{"compound": "NaSbSe2", "space_group": "C2/c", "system": "start: r²SCAN", "observed": "NaSbSe2 (Fm-3m): band gap = 1.3 eV (298 K, approximate)", "method": "G0W0@r2SCAN", "minimum over k of Ec(k) − Ev(k) in r2SCAN-based G0W0 [eV]": 1.23, "energy difference between the lowest direct and fundamental quasiparticle gaps (G₀W₀, r²SCAN starting point) [eV]": 0.06}